ordered Si0.5Ge0.25Sn0.25 [No. 156], (0001)-plane biaxial strain: -1% | SevenNet-0 (machine-learned potential) (remark: without LO-TO splitting) | highest Γ-point phonon frequency 348 1/cm